| formula | symmetry | case | method | result |
|---|---|---|---|---|
| niobium monocarbide | P6̄m2 | +1.6% uniaxial strain along [0001], other dimensions held | r2SCAN | average nearest-neighbour interatomic distance 2.288 angstrom; shortest center-to-vertex distance in the C coordination polyhedron 2.288 angstrom; maximum distance from C to its first-shell neighbors 2.288 angstrom |
| CrPt4AuP | P4/mmm | on the lattice of CrPt4CoP | PBEsol | average nearest-neighbour interatomic distance 2.469 angstrom; mean Au-site bond distance (CN = 12) 2.729 angstrom |
| LiSmPd₂P₂ | P3̄m1 | on the lattice of LiSmCu2P2 | PBEsol | average nearest-neighbour interatomic distance 2.465 angstrom; mean Pd-site bond distance (CN = 7) 2.447 angstrom |
| TiMo₂TaSe₈ | P6̄m2 | on the lattice of TiMo2TaS8 | r2SCAN+rVV10 | average nearest-neighbour interatomic distance 2.512 angstrom; mean Se-site bond distance (CN = 3) 2.512 angstrom |
| Pb₃MgS₄ | P4/mmm | +3% biaxial strain in the (001) plane, other dimensions held | HSE06 | average nearest-neighbour interatomic distance 2.743 angstrom; shortest center-to-vertex distance in the Mg coordination polyhedron 2.568 angstrom; maximum distance from Mg to its first-shell neighbors 3.012 angstrom |
| NiRuCu3 | Imm2 | +2.25% shear strain between [010] and [100] | r2SCAN | average nearest-neighbour interatomic distance 2.497 angstrom; shortest center-to-vertex distance in the Cu coordination polyhedron 2.479 angstrom; maximum distance from Cu to its first-shell neighbors 2.645 angstrom |
| corundum-type Mg₄Ta₂O₉ | - | +2% biaxial strain in the (11-20) plane, other dimensions held | PBEsol | average nearest-neighbour interatomic distance 1.982 angstrom; shortest center-to-vertex distance in the O coordination polyhedron 1.911 angstrom; maximum distance from O to its first-shell neighbors 2.240 angstrom |
| Zr3W3C5 | Cm | +2% biaxial strain in the (001) plane, other dimensions held | r2SCAN | average nearest-neighbour interatomic distance 2.125 angstrom; shortest center-to-vertex distance in the C coordination polyhedron 2.038 angstrom; maximum distance from C to its first-shell neighbors 2.405 angstrom |
| ZnHg₄S₂Se₃ | Imm2 | on the lattice of CdHg4S2Se3 | r2SCAN | average nearest-neighbour interatomic distance 2.606 angstrom; mean Zn-site bond distance (CN = 4) 2.527 angstrom |
| WRh₂Al | P4/mmm | +2% biaxial strain in the (100) plane, other dimensions held | r2SCAN | average nearest-neighbour interatomic distance 2.648 angstrom; shortest center-to-vertex distance in the W coordination polyhedron 2.772 angstrom; maximum distance from W to its first-shell neighbors 2.878 angstrom |
| Y4FeRuCo2 | Pm | +1.5% biaxial strain in the (010) plane, other dimensions held | PBEsol | average nearest-neighbour interatomic distance 2.557 angstrom; shortest center-to-vertex distance in the Fe coordination polyhedron 2.199 angstrom; maximum distance from Fe to its first-shell neighbors 2.199 angstrom |
| Ag6AsPS8 | Pm | on the lattice of Ag6AsPSe8 | r2SCAN | average nearest-neighbour interatomic distance 2.322 angstrom |